Crystal & Space group & Theory & Remark & Result \\
\hline
LaYAg2Bi4 & P4mm & r2SCAN+rVV10 & metallic, and in good metals electrons carry most of the heat & K/μ 2.31; longitudinal wave velocity 3.21 km/s; v$_{t}$ 1.68 km/s; average sound velocity 1.88 km/s; Θ$_{D}$ 187 K; minimum lattice thermal conductivity κ$_{min}$ 0.41 W m-1 K-1 \\
AlZr3N2 & P63/mmc & r2SCAN & metallic, and in good metals electrons carry most of the heat & K/μ 1.44; longitudinal wave velocity 7.47 km/s; v$_{t}$ 4.49 km/s; average sound velocity 4.96 km/s; Θ$_{D}$ 600 K; minimum lattice thermal conductivity κ$_{min}$ 1.5 W m-1 K-1 \\
C$_{12}$H$_{10}$F$_{3}$N$_{3}$O & No. 2 & r2SCAN+rVV10 & - & distance to the convex hull 321 meV per atom; atomisation energy per atom 4.98 eV per atom; crystal density 1.58 g cm⁻³ \\
Al$_{2}$Ni$_{2}$Si & No. 164 & r2SCAN & - & optical absorption per unit volume of a small spherical particle in water between 400 and 700 nm 13 μm²/μm³; optical absorption per unit volume of a small spherical particle in water between 700 and 1350 nm 7.8 μm²/μm³ \\
C$_{6}$H$_{4}$N$_{2}$Se & No. 14 & r2SCAN+rVV10 & - & average volume of carbon atoms by Bader partitioning 10.6 Å^3; average volume of hydrogen atoms by Bader partitioning 6.2 Å^3; average volume of nitrogen atoms by Bader partitioning 18.5 Å^3; average volume of selenium atoms by Bader partitioning 26.7 Å^3 \\
La2Co2Ni & C2/m & r2SCAN & - & density of states at the Fermi level 0.65 per eV per atom \\
Hg$_{3}$RbF$_{9}$ & No. 191 & r2SCAN & - & Rb 4p orbital occupancy per atom 6.0; occupied Rb 4p band center relative to the Fermi level -8.87 eV; Hg 5d orbital occupancy per atom 9.6; occupied Hg 5d band center relative to the Fermi level -4.79 eV; F 2p orbital occupancy per atom 5.7; occupied F 2p band center relative to the Fermi level -2.77 eV \\
MgCa$_{4}$ & No. 87 & r2SCAN & - & V/N 39 Å3/atom \\
Ga$_{4}$IrLa & No. 63 & r2SCAN & - & interband ε$_{2}$ at 3 eV 13; interband ε$_{2}$ at 5 eV 8.2 \\
Cs2SnS4 & C2/m & r2SCAN+rVV10 & - & electron m* (∥ b) 0.52 m_e; effective electron mass at 4° to the c direction 0.93 m_e; m$_{n}$* at 4° to the bc-plane normal 3.2 m_e \\
YLaRb$_{2}$S$_{4}$ & No. 10 & r2SCAN+rVV10 shifted to the HSE06 gap & - & photon energy hν at the 1 per micron onset of direct absorption 3.60 eV; calculated absorption threshold measured from the band-gap energy 0.29 eV; photon energy hν at the 10 per micron onset of direct absorption 3.86 eV; absorption coefficient at 589 nm from direct transitions 0.00 per μm; ideal solar cell efficiency for a 0.5 μm thick absorber with direct absorption only 0.9 % \\
LaAg3P2S8 & C2/c & r2SCAN & - & first-order pressure coefficient of the electronic gap -22.2 meV/GPa; calculated dE_g/d ln V 0.83 eV; calculated direct band gap deformation potential ∂E$_{g}$,dir/∂ln V 0.63 eV; bulk modulus under hydrostatic loading 37.3 GPa \\